LDA on r²SCAN+rVV10 geometries gives an antipolar Pbca HfO2 (100) slab in vacuum (6 cation layers) (indexed on a 10.0 × 5.2 × 5.0 Å cell, with 2 H2O taken up on each face per 26 Å² cell) (remark: not checked against measurements) a formation energy relative to monoclinic P21/c bulk and gas-phase H2O at 0 K of -94.5 meV per cation and a ΔE_bulk of the parent phase relative to the m-phase (P21/c) of 28.9 meV per cation.
r²SCAN on r²SCAN+rVV10 geometries gives a free-standing (-111) slab of monoclinic (P21/c) Hf0.5Zr0.5O2 with 5 cation layers (Hf and Zr in alternate planes, with 4 H2O taken up on each face per 44 Å² cell) (remark: not checked against measurements) a formation energy relative to monoclinic P21/c bulk and gas-phase H2O at 0 K of -116.4 meV per cation.
PBEsol on r²SCAN+rVV10 geometries gives a free-standing (100) slab of nonpolar orthorhombic (Pbcn) ZrO2 with 6 cation layers (indexed on a 5.0 × 5.6 × 5.2 Å cell, with 2 H2O taken up on each face per 29 Å² cell) (remark: not checked against measurements; the Pbcn crystal isn't quite a minimum) a formation energy relative to monoclinic P21/c bulk and gas-phase H2O at 0 K of 110.7 meV per cation.